Computed values

orthorhombic ordered TiSe₀.₅S₀.₅ [Imm2], +0.75% (100) biaxial strain
functional: DFT-LDA
remark: doubtful
electronic DOS in a window of about ±0.2 eV centered on the Fermi energy: 0.189 states/eV per atom

tetragonal VTaSc₂O₈ [I4̄], (001) plane strained biaxially by -3%, remaining dimensions unchanged
functional: DFT (r2SCAN)
computed band gap Eg: 2.81 eV